According to LAK on r2SCAN geometries, an O atom (bonded to 1 In and 2 Ga; 3.19 Å from the defect) at an O vacancy holding one H (charge -1; as H on metal; the missing O was bonded to 1 Ga and 2 Zn; nearest metals Ga at 1.8 Å, Zn at 2.0 Å, Zn at 2.7 Å, Ga at 3.0 Å and Ga at 3.3 Å) in a-InGaZnO4 obtained at a quenching rate of 3 K ps⁻¹ (remark: such values missed their lab check; a learned potential made the glass; metals trap two of the electrons, and in HSE06 such forms are almost never as stable as charge +1; includes a lasting rearrangement of the glass) has a ¹⁷O NMR quadrupolar coupling parameter C_Q of 5.26 MHz.
At the HSE06 on r2SCAN geometries level, an O atom (bonded to 3 Ga; 3.98 Å from the defect) at an O vacancy holding two H (charge 0; as two H on metals; the missing O was bonded to 3 Ga; nearest metals Ga at 1.7 Å, Ga at 1.9 Å, Ga at 2.1 Å, Ga at 2.9 Å and Ga at 3.2 Å) in non-crystalline Ga2O3 (remark: such values missed their lab check; a learned potential made the glass) shows a ¹⁷O NMR quadrupolar coupling parameter C_Q of 4.57 MHz.
According to r²SCAN, an O atom (bonded to 2 In and 2 Zn at 1.94 to 2.30 Å) in amorphous In-Ga-Zn oxide (In:Ga:Zn = 1:1:2) (defect-free, quenched sample 3) (remark: such values missed their lab check; a learned potential made the glass) has a ¹⁷O NMR quadrupolar coupling parameter C_Q of -2.29 MHz and a quadrupolar asymmetry parameter η_Q of 0.22.
At the r²SCAN level, an O atom (bonded to 1 In and 3 Ga; 2.81 Å from the defect) at an O vacancy (charge 0; the missing O was bonded to 3 Ga; nearest metals Ga at 1.5 Å, Ga at 1.6 Å, Ga at 2.3 Å, In at 3.1 Å and Ga at 3.4 Å) in indium gallium oxide (amorphous, 1 In per 5 Ga) (remark: such values missed their lab check; a learned potential made the glass) shows a ¹⁷O NMR quadrupolar coupling parameter C_Q of -0.81 MHz and a quadrupolar asymmetry parameter η_Q of 0.54.